Calculations on the (010) surface of Ga5AlP4As2 (Cm) (5.8 Å film) with r2SCAN+D3(BJ)-ATM yield an ionization energy of 5.67 eV.
Calculations on a (010)-oriented surface of S3 Sn1 Zr1 (No. 62) (7.4 Å thick) with HSE06 yield an ionization energy of 6.50 eV.
Calculations on a (010)-oriented surface of ordered Cd0.8Zn0.2S0.8Se0.2 (No. 44) (8.1 Å thick) with r2SCAN+D3(BJ) yield an ionization energy of 6.04 eV.
Calculations on a (110)-oriented surface of Cu1 Mo1 O4 (No. 63) (4.8 Å thick) with HSE06 (remark: doubtful) yield an ionization energy of 9.06 eV.
With HISS, we obtain for a (11-20)-oriented surface of C1 F2 N2 Sr2 (No. 164) (10.0 Å thick) an ionization energy of 5.04 eV.
With GAM, we obtain for the (010) surface of β-B2O3 (Cmc21) (4.6 Å film) an ionization energy of 7.67 eV.
Calculations on tin-site thallium (Tl_Sn) in a sheet of P1 S3 Sn1 (doped with 25% thallium) with vdW-DF (remark: doubtful) yield an ionization energy of 5.60 eV.
Calculations on a (100)-oriented surface of PbFCl-type BaFCl (6.5 Å thick) with HSE06 yield an ionization energy of 6.63 eV.
Calculations on a (11-20)-oriented surface of Ag2 Cl6 Mn1 Pb1 (No. 148) (13.3 Å thick) with r2SCAN yield an ionization energy of 6.45 eV.
With r2SCAN+rVV10, we obtain for a (100)-oriented surface of As4 Be1 Cd1 Sn2 (No. 82) (8.7 Å thick) an ionization energy of 4.86 eV.
With optB86b-vdW, we obtain for the (11-20) surface of NaICl2 (P63/mmc) (10.9 Å film) an ionization energy of 5.95 eV.
Calculations on a 2D slab of Se2 Te1 with SG4 yield an ionization energy of 5.48 eV.
With r2SCAN, we obtain for a (100)-oriented surface of Al2 As3 Ga1 (No. 36) (12.0 Å thick) an ionization energy of 5.53 eV.
Calculations on a (11-20)-oriented surface of F6 Mn2 Sn1 (No. 162) (11.1 Å thick) with r2SCAN yield an ionization energy of 5.28 eV.
Calculations on a (110)-oriented surface of half-Heusler VRuSb (No. 216) (12.7 Å thick) with r2SCAN yield an ionization energy of 4.41 eV.
With PBEsol+U, we obtain for the (010) surface of ZrTiO4 (P2/c) (5.1 Å film) an ionization energy of 7.90 eV.
With HSE06, we obtain for a 2D slab of ordered Sn0.5Ge0.5SSe (No. 11) (1-layer) (remark: doubtful) an ionization energy of 6.71 eV.
Calculations on a neutral Se vacancy in a sheet of WMoS3Se (36-atom cell) with HSE06 (remark: doubtful) yield an ionization energy of 6.26 eV.
Calculations on a 2D slab of S3 Se2 Sn3 Te1 (No. 8) (2-layer-thick film) with LDA (remark: doubtful) yield an ionization energy of 5.92 eV.
Calculations on a 2D slab of Cl3 Co1 (No. 162) (2-layer-thick film) with r2SCAN yield an ionization energy of 7.13 eV.
Calculations on a (11-20)-oriented surface of O1 Zn1 (No. 160) (4.8 Å thick) with r2SCAN+D3(BJ)-ATM yield an ionization energy of 6.05 eV. Measurements on O1 Zn1 (P63mc) find an ionisation energy of 7.3 eV (n-type, depends on adsorbed gases).
With WC, we obtain for a (010)-oriented surface of Mg1 Pb2 S1 Se2 (No. 44) (11.8 Å thick) an ionization energy of 4.26 eV.
With r2SCAN, we obtain for a 2D slab of Hf2 S6 Ti1 (No. 162) (2-layer-thick film) an ionization energy of 6.51 eV.
Calculations on a (010)-oriented surface of Ca2 O6 Os1 Sc1 (No. 14) (8.4 Å thick) with HISS (remark: not the ground state) yield an ionization energy of 6.45 eV.
Calculations on a (010)-oriented surface of C1 Cs1 N1 Se1 (No. 62) (6.3 Å thick) with PBEsol yield an ionization energy of 5.31 eV.
Calculations on a (11-20)-oriented surface of Li1 Se2 V1 (No. 160) (10.1 Å thick) with PBEsol yield an ionization energy of 4.75 eV.
Calculations on the (001) surface of RbZnI3 (C2/m) (11.7 Å film) with PBEsol yield an ionization energy of 5.76 eV.
With HSE06+D3, we obtain for a 2D slab of C2 F6 Mg1 O6 S2 (No. 148) (2-layer-thick film) an ionization energy of 9.43 eV.
Calculations on the (11-20) surface of BaCuTeO6 (P312) (10.3 Å film) with SG4 yield an ionization energy of 6.51 eV.
Calculations on a (110)-oriented surface of Cu2 Ge1 Se3 (No. 36) (11.7 Å thick) with r2SCAN+D3(BJ)-ATM yield an ionization energy of 5.00 eV.
With LDA, we obtain for a sheet of HfTeSe4 (C2/m) (3 layers) an ionization energy of 5.72 eV.
Calculations on a (110)-oriented surface of Mg1 Te3 Zn2 (No. 36) (12.8 Å thick) with HISS yield an ionization energy of 6.27 eV.